First-principles data

OsInGa2 (P21/c) by HSE -> computed band gap Eg 1.00 eV
perovskite KNiF₃, element: Ni by r²SCAN+U+V (U and V by linear response) -> maximum atomic moment m_max within r²SCAN+U+V 1.77 Bohr magnetons
iron vanadium selenide FeV₂Se₄ (Pm) by r²SCAN -> ρ 5.57 g/cm³, E_coh per atom 4.22 eV per atom, total density of states (TDOS) at EF 0.19 per eV per atom
calcium iron fluoride CaFeF₅ (C2/c) by r²SCAN+U (remark: the crystal is unstable) -> ΔE for F₂ release 5.65 eV per molecule
SrCaSiO₄ (Pnma) by r²SCAN -> ρ 3.79 g/cm³, decomposition energy ΔEd (compound minus competing phases) 13 meV/atom, E_coh per atom 6.14 eV per atom [observed: SrCaSiO4 (α'L, Pna21): density 3.946 g/cm³ (X-ray density)]
silver mercury sulfide Ag₂HgS₂ (C2/m) by r²SCAN+D4 -> ρ 6.91 g/cm³, decomposition energy ΔEd (compound minus competing phases) 6 meV/atom [observed: Ag2HgS2 (imiterite, P21/c): density 7.85 g/cm³]
Y-Mn-Ni compound Y₃MnNi₈ (R3̄m), double counting: fixed, kelvin: 600 by PBEsol+DMFT at 600 K with a fixed double counting -> relative DMFT spectral weight of the magnetic ions at the poorer gap edge (taken as 0 for no gap or a gap set by a wide band) 0.0 %
Heusler LuPt₂In by r²SCAN -> G 30 GPa, Young modulus 85 GPa
CuCr₂TeSe₂Cl (P4₁) by r²SCAN -> E_f -0.72 eV per atom
lithium chromium hydride Li₅Cr₂H₁₂ (C2/m) by r²SCAN -> V/N 8.4 Å³/atom
LiMgSbO₄ (Imma) by r²SCAN -> V/N 11.1 Å³/atom
potassium barium chromium arsenide K₃Ba₃CrAs₄ (P6₃mc) by r²SCAN -> net magnetization 0.27 Bohr magnetons per atom
sodium niobium oxide NaNb₂O₄ (Pnnm) by r²SCAN -> V/N 12.7 Å³/atom
hafnium titanium tantalum boride HfTiTaB₆ (P6₃/mmc) by r²SCAN -> ρ 9.50 g/cm³, decomposition energy ΔEd (compound minus competing phases) 15 meV/atom, E_coh per atom 7.21 eV per atom, total density of states (TDOS) at EF 0.20 per eV per atom
potassium manganese osmium hydride K₃Mn₂OsH₉ (R3̄m) by r²SCAN with spin-orbit coupling, self-consistent -> K (self-consistent r2SCAN+SOC) -3.09 MJ/m³, MAE per magnetic atom (r2SCAN, self-consistent) -1.906 meV
scandium titanium sulfide ScTi₃S₆ (Cmc2₁) by r²SCAN (remark: the magnetic order is undecided) -> maximum local moment m_max 0.62 Bohr magnetons, μ_0M_s 0.00 T, min(E_non-FM) − EFM -2 meV per magnetic atom